| formula | space group | system | method | remark | result |
|---|---|---|---|---|---|
| orthorhombic TlO4Cl(100) surface | No. 62 | 9.3 Å thick | HSE | - | valence band maximum below the vacuum level 8.30 eV |
| Nb2V2CN3 | No. 156 | - | GGA-PBEsol | - | ΔH_f -1.04 eV per atom |
| CaHfNi2 | P4/mmm | - | optPBE-vdW | - | ΔH_f -0.37 eV per atom |
| TaNiGe(001) surface | No. 62 | 7.1 Å thick | HSE | - | E_vac − E_F 4.34 eV |
| KNaTl2Cl8 | No. 82 | - | HSE | - | calculated band-gap energy 3.54 eV |
| MgNi2Al(110) surface | No. 225 | 6.2 Å thick | BLYP | - | DOS within ~0.2 eV of E_F 0.571 states/eV per atom |
| Ag2HgSiS4 | No. 31 | - | MS0 | - | strong-absorption onset (α = 10 μm⁻¹) 2.436 eV; optical reflectance for 589 nm light 23.75 %; refractive index at 589 nm 2.881; extinction coefficient at 589 nm 0.228; refractive index at 193 nm 2.176; extinction coefficient at 193 nm 1.471 |
| ScCu4P2(11-20) surface | No. 166 | 9.8 Å thick | HSE | - | E_vac − E_F 4.32 eV |
| Ba2NbN3(001) surface | No. 15 | 6.6 Å thick | HSE | - | calculated direct gap E_g,dir 2.592 eV |
| Zr5Ta3Co2Ni2 | Cm | - | EAM (force field) | - | arithmetic mean of the Voigt and Reuss shear moduli 51.80 GPa; polycrystalline Young's modulus (Hill) 139.4 GPa; ω_max(Γ) of the simulation cell 291.9 cm⁻¹; mixing energy relative to Ta4CoNi and Zr4CoNi in the Cmme structure -74.39 meV/atom; Poisson's ratio (Voigt–Reuss–Hill average) 0.346; longitudinal sound velocity v_l (polycrystalline) 4.679 km s⁻¹ |
| AlBrI2 | No. 8 | neutral vacancy on the Al sublattice (V_{Al}), supercell size: 36 atoms | rVV10 | doubtful | total spin magnetic moment of the cell 0.282 μ_B; max. atomic spin moment m_s 0.037 μ_B |
| NbWGeSi3 | No. 99 | neutral Si-on-Nb antisite defect (Si_{Nb}), supercell size: 24 atoms | vdW-DF3-opt1 | - | DOS within ~0.4 eV of E_F 0.339 states/eV per atom |